Calculated properties

Calculations on the Langmuir–Hinshelwood step Al(CH3CH(CH2)CH3)2* + RuCl2(CO)3* → Al(CH3CH(CH2)CH3)2Cl* + RuCl(CO)3* on the Al-terminated RuAl(100) slab with rev-vdW-DF2 yield a Ru-Cl distance in the transition state (breaking bond) of 3.01 Å, a Al-Cl distance in the transition state (forming bond) of 4.16 Å, a magnitude of the transition state's imaginary frequency (rigid slab) of 128 cm-1, a net Bader charge on the adsorbate in the transition state of -2.22 e and a zero-point correction to the forward barrier of -0.04 eV.